DFT results

Calculations on the reaction [C3H7O]* + Hf(NMe2)4 → NMe2* + [C3H7O]Hf(NMe2)3 (Hf(NMe2)4 = tetrakis(dimethylamido)hafnium) at a full inhibitor layer of isopropanol (bound by iPrOH → C3H7O* + ½ H2; 3.4 per nm²) on bare Cu(111) slab (1.48 nm² cell, gas at 10 Pa) with transition-state theory on rev-vdW-DF2//r2SCAN+rVV10 (remark: not checked against measurements; from a constrained structure, not a true saddle; with estimated vibrations) yield a log10(net TOF / s⁻¹) at 150 °C, without competing reactions of -10.6, a log10(net TOF / s⁻¹) at 250 °C, without competing reactions of -9.6 and a log10(net TOF / s⁻¹) at 350 °C, without competing reactions of -8.9.
Calculations on MoOCl4 adsorbed on dimerized Si(100)-(2×1) surface saturated with one H atom per dimer atom (1.18 nm² cell, gas at 10 Pa) with transition-state theory on r2SCAN+rVV10 (remark: not checked against measurements; an electron probably moves on adsorption) yield a log₁₀ of the equilibrium fractional surface coverage of the undissociated molecule at 250 °C, reactions excluded of -6.2.